{"formula": "Zr₂AlC MAX phase(0001) surface", "xc": "BEEF-vdW, on RPBE's structures", "CO adsorption energy (BEEF-vdW) [eV]": -2.78}
{"formula": "Mo₂CoB₂(112) surface", "sg": "Immm", "xc": "BEEF-vdW, on RPBE's structures", "CO adsorption energy (BEEF-vdW) [eV]": -1.66}